## bare Ru(0001) versus methylated amorphous SiO2 (a model of SiOCH), with 2.8 Si-CH3 and 1.4 OH per nm², initial uptake of tricarbonyl(1,3-cyclohexadiene)ruthenium after the inhibitor bis(dimethylamino)dimethylsilane (100 Pa; a full layer wherever it stays), precursor at 10 Pa
transition-state theory on r2SCAN+rVV10 (no better than guessing on published processes) results
remark: this method missed its lab check on sticking probabilities; first steps on ideal surfaces, not a film's selectivity; one patch of a glass that a learned potential made; the slab may have a lower form; this approach missed its lab check on selectivity; uptake on Ru(0001) is rough; uptake on SiOCH may be too high
log10(R_Ru(0001)/R_SiOCH) for uptake at 150 °C: 9.6
log10(R_Ru(0001)/R_SiOCH) for uptake at 250 °C: 7.6
log10(R_Ru(0001)/R_SiOCH) for uptake at 350 °C: 6.3